DFT results

Compound; Space group; Case; Theory; Remark; Electronic DOS in a window of about ±0.4 eV centered on the Fermi energy [states/eV per atom]
Bi7Sb; C2/m; close pair; r²SCAN; doubtful; 0.130